r²SCAN predicts that VPt2Al3 (R-3m) has a heat of formation of -0.86 eV atom⁻¹.